DFT results

We ran r²SCAN+rVV10 on SnMoSe5 [Pca21] and found that its crystal density is 5.86 g/cm3, its E_hull (compound itself excluded from the hull) is 78 meV per atom and its crystal binding energy relative to isolated atoms is 3.72 eV/atom.